Calculated properties

InAl3P4 (space group P-43m), B on P's site, an ordered alloy
functional: G0W0 from r²SCAN + r²SCAN relaxation energies
remark: the host's gap may be too narrow; not converged with the cell's size; not checked against measurements
(2-/-) charge transition level above the VBM: 1.33 eV

zinc-blende GaP (space group F-43m), interstitial H, net spin 0 μB at charge +1 and 1 μB at charge 0, in a metastable form at charge +1
functional: DD-r²SCAN
remark: one charge is never the lowest (negative U)
(0/+) charge transition level above the VBM: 1.15 eV
(0/+) charge transition level below the CBM: 1.20 eV